First-principles data

Task: estimate the r2SCAN+U result for AlTi2VO6 (P1, triclinic).
Answer: largest sphere-integrated spin magnetic moment 2.00 Bohr magnetons

Task: estimate the DFT-r2SCAN result for VCu2Au8 (C2/m).
Answer: largest sphere-integrated spin magnetic moment 2.28 Bohr magnetons